* single-layer AlInSe2Te with the α-In2Se3 structure, layer sequence Se–Al–Te–In–Se from the bottom, AbCaB form (two octahedral metals, centred middle anion), relaxed in-plane lattice, vs. polar form with the bottom metal fourfold: r2SCAN+rVV10 (remark: not checked against measurements) energy difference ΔE with respect to the polar phase 17.95 meV per 5-atom cell